Ba₂InSnS₅ (Cmc2₁, no. 36) by r2SCAN+rVV10 => E_F-referenced center of mass of the occupied Sn 5s partial DOS -8.24 eV, number of electrons in occupied 5p states per Sn atom 2.0, number of electrons in occupied 3p states per S atom 4.9, E_F-referenced center of mass of the occupied S 3p partial DOS -3.47 eV
SrMgAgZn2 (Imm2) by r2SCAN => incompressibility 48 GPa